Task: estimate the revTPSS result for the (11-20) gamma-potassium nitrate surface (11.0 Å film).
Answer: CBM depth below vacuum 2.75 eV